First-principles data

Crystal; System; Method; Remark; Result
O-substituted NbN(100) (1.3 N per nm² replaced, starting from the bare surface); reaction N(surface) + 1/2 O2(g) → O(surface) + 1/2 N2(g), 0.78 nm² cell; r2SCAN+rVV10; "not checked against measurements; a rebuilt layer, which a real surface needn't reach"; mean ΔE_rxn from zero up to this coverage -1.76 eV
initially bare Si-Co-Si-trilayer-terminated CoSi2(111) after adsorption of 16.4 Cl per nm²; reaction 1/2 Cl2(g) → Cl(surface), 1.10 nm² cell; rev-vdW-DF2//r2SCAN+rVV10; "not checked against measurements; a rebuilt layer, which a real surface needn't reach; r2SCAN+rVV10's magnetism here may be an artefact"; "mean ΔE_rxn from zero up to this coverage -1.53 eV; mean reaction energy between 12.8 nm⁻² and this coverage -0.91 eV"
SiO2(0001) (α-quartz, 9.7 F per nm²) after adsorbing 1.4 HF per nm²; reaction HF(g) → HF(surface, split or whole), 1.44 nm² cell; r2SCAN+rVV10; "not checked against measurements; a rebuilt layer, which a real surface needn't reach"; "mean ΔE_rxn from zero up to this coverage -0.56 eV; mean reaction energy between 0.7 nm⁻² and this coverage -0.61 eV"
Br-adsorbed Cu(111) (θ = 18.2 Br/nm², initially adsorbate-free surface); reaction HBr(g) → Br(surface) + 1/2 H2(g), 0.66 nm² cell; RPBE//r2SCAN+rVV10; "r2SCAN+rVV10 missed its lab check; a lower structure may exist; a rebuilt layer, which a real surface needn't reach"; mean ΔE_rxn from zero up to this coverage -0.08 eV
(0001) face of hexagonal La2O3, initially bare, after each of 1.7 O per nm² is replaced by 2 Cl; reaction O(surface) + Cl2(g) → 2 Cl(surface) + 1/2 O2(g), 1.20 nm² cell; rev-vdW-DF2//r2SCAN+rVV10; not checked against measurements; mean ΔE_rxn from zero up to this coverage -1.66 eV
S-adsorbed Nb(110) (θ = 19.6 S/nm², initially adsorbate-free surface); reaction H2S(g) → S(surface) + H2(g), 0.92 nm² cell; rev-vdW-DF2//r2SCAN+rVV10; "r2SCAN+rVV10 missed its lab check; a rebuilt layer, which a real surface needn't reach"; mean ΔE_rxn from zero up to this coverage -2.35 eV
initially bare ZrN(100), after replacing 9.5 N per nm² by 3 F each; reaction N(surface) + 3 HF(g) → 3 F(surface) + NH3(g), 0.84 nm² cell; rev-vdW-DF2//r2SCAN+rVV10; "not checked against measurements; a rebuilt layer, which a real surface needn't reach; its electronic state is in doubt"; "mean ΔE_rxn from zero up to this coverage -3.48 eV; mean reaction energy between 7.2 nm⁻² and this coverage -3.37 eV"
restructured, hydroxylated tetragonal-phase SrTiO3(001) slab, SrO-terminated, with OH bridging pairs of Sr and lattice OH, 0.8 OH per square nanometre swapped for Br; reaction OH(surface) + 1/2 Br2(g) → Br(surface) + 1/2 O2(g) + 1/2 H2(g), 1.21 nm² cell; rev-vdW-DF2//r2SCAN+rVV10; not checked against measurements; mean ΔE_rxn from zero up to this coverage 0.84 eV
cubic TaN(100) from a bare start, with 2.6 N per nm² substituted, each by 3 F; reaction N(surface) + 3 HF(g) → 3 F(surface) + NH3(g), 0.77 nm² cell; r2SCAN+rVV10; "not checked against measurements; r2SCAN+rVV10's magnetism here may be an artefact; the starting surface has a lower form"; mean reaction energy between 1.3 nm⁻² and this coverage -4.99 eV
OH/H2O-terminated GaN(0001) (3:1, one ligand on every top Ga) after OH-to-Br exchange at 8.6 sites/nm²; reaction OH(surface) + 1/2 Br2(g) → Br(surface) + 1/2 O2(g) + 1/2 H2(g), 1.05 nm² cell; HSE06//r2SCAN+rVV10; "not checked against measurements; a rebuilt layer, which a real surface needn't reach; the polar slab has an unscreened field; the starting surface has a lower form"; mean ΔE_rxn from zero up to this coverage 1.74 eV
S-adsorbed Ag(111) (θ = 13.9 S/nm², initially adsorbate-free surface); reaction H2S(g) → S(surface) + H2(g), 0.86 nm² cell; r2SCAN+rVV10; "this method missed its lab check; a rebuilt layer, which a real surface needn't reach"; mean ΔE_rxn from zero up to this coverage -0.29 eV
Cl-adsorbed Ge(100) (θ = 7.8 Cl/nm², clean starting surface: p(2×2), buckled dimers); reaction HCl(g) → Cl(surface) + 1/2 H2(g), 1.28 nm² cell; HSE06//r2SCAN+rVV10; "r2SCAN+rVV10 missed its lab check on metals; a rebuilt layer, which a real surface needn't reach"; mean ΔE_rxn from zero up to this coverage -0.78 eV
initially bare Al(100), after adsorbing 18.9 N per nm²; reaction N(g) → N(surface), 1.27 nm² cell; r2SCAN+rVV10; "this method missed its lab check; a rebuilt layer, which a real surface needn't reach"; mean ΔE_rxn from zero up to this coverage -7.24 eV
pristine rutile GeO2(110) after substitution of 2 Cl for each of 5.6 O/nm²; reaction O(surface) + 2 HCl(g) → 2 Cl(surface) + H2O(g), 1.07 nm² cell; HSE06//r2SCAN+rVV10; "not checked against measurements; a rebuilt layer, which a real surface needn't reach; sensitive to the slab's thickness"; "mean ΔE_rxn from zero up to this coverage -0.80 eV; mean reaction energy between 3.7 nm⁻² and this coverage -1.52 eV"
initially unpassivated InP(110) with chlorine adsorbed to an areal density of 12.2 atoms/nm²; reaction 1/2 Cl2(g) → Cl(surface), 1.47 nm² cell; RPBE//r2SCAN+rVV10; "r2SCAN+rVV10 missed its lab check on metals; a rebuilt layer, which a real surface needn't reach"; mean reaction energy between 10.9 nm⁻² and this coverage -0.73 eV
O-adsorbed Pd(111) (θ = 7.6 O/nm², initially adsorbate-free surface); reaction 1/2 O2(g) → O(surface), 0.79 nm² cell; r2SCAN+rVV10; "this method missed its lab check; a rebuilt layer, which a real surface needn't reach; its electronic state is in doubt; r2SCAN+rVV10's magnetism here may be an artefact"; "mean ΔE_rxn from zero up to this coverage -1.11 eV; mean reaction energy between 5.1 nm⁻² and this coverage -0.70 eV"
initially bare Mo(100), after adsorbing 10.1 H per nm²; reaction 1/2 H2(g) → H(surface), 0.79 nm² cell; rev-vdW-DF2//r2SCAN+rVV10; "r2SCAN+rVV10 missed its lab check; r2SCAN+rVV10's magnetism here may be an artefact"; "mean ΔE_rxn from zero up to this coverage -0.63 eV; mean reaction energy between 7.6 nm⁻² and this coverage -0.57 eV"
bare m-ZrO2(001) in a rearranged geometry after 1:2 exchange of oxygen for bromine at 0.9 O sites/nm²; reaction O(surface) + Br2(g) → 2 Br(surface) + 1/2 O2(g), 1.07 nm² cell; RPBE//r2SCAN+rVV10; not checked against measurements; mean ΔE_rxn from zero up to this coverage -0.59 eV
initially clean Si(111)-(2×2) adatom–rest-atom surface after adsorption of 7.8 Cl atoms per nm²; reaction 1/2 Cl2(g) → Cl(surface), 1.53 nm² cell; rev-vdW-DF2//r2SCAN+rVV10; "r2SCAN+rVV10 missed its lab check on metals; a rebuilt layer, which a real surface needn't reach"; "mean ΔE_rxn from zero up to this coverage -2.50 eV; mean reaction energy between 5.2 nm⁻² and this coverage -2.42 eV"
hydroxylated MgO(111), with 13.1 bridging OH per nm², after replacing 13.1 OH per nm² by Br; reaction OH(surface) + HBr(g) → Br(surface) + H2O(g), 0.92 nm² cell; HSE06//r2SCAN+rVV10; "not checked against measurements; a rebuilt layer, which a real surface needn't reach"; "mean ΔE_rxn from zero up to this coverage 0.31 eV; mean reaction energy between 9.8 nm⁻² and this coverage 0.31 eV"
HCl-adsorbed anatase TiO2(101) (7.8 HCl/nm², initially bare); reaction HCl(g) → HCl(surface, split or whole), 1.16 nm² cell; HSE06//r2SCAN+rVV10; "not checked against measurements; a rebuilt layer, which a real surface needn't reach"; "mean ΔE_rxn from zero up to this coverage -0.70 eV; mean reaction energy between 5.2 nm⁻² and this coverage -0.15 eV"
pristine monoclinic WO3(001) slab after swapping 3.7 O atoms per nm² for 2 F atoms each; reaction O(surface) + F2(g) → 2 F(surface) + 1/2 O2(g), 1.08 nm² cell; RPBE//r2SCAN+rVV10; "not checked against measurements; a rebuilt layer, which a real surface needn't reach"; mean ΔE_rxn from zero up to this coverage -3.20 eV
Ir(111)-(2×2)-O (0.25 ML O in fcc hollows) with 11.8 F per nm² adsorbed; reaction HF(g) → F(surface) + 1/2 H2(g), 1.02 nm² cell; r2SCAN+rVV10; "this method missed its lab check; a rebuilt layer, which a real surface needn't reach; r2SCAN+rVV10's magnetism here may be an artefact"; mean ΔE_rxn from zero up to this coverage 0.50 eV
AlN(0001) with 6.0 × 10¹⁴ HCl/cm² adsorbed on an initial termination of 75% Al–NH2 and 25% Al–NH3; reaction HCl(g) → HCl(surface, split or whole), 1.00 nm² cell; rev-vdW-DF2//r2SCAN+rVV10; "not checked against measurements; the polar slab has an unscreened field"; "mean ΔE_rxn from zero up to this coverage -1.34 eV; mean reaction energy between 4.0 nm⁻² and this coverage -1.46 eV"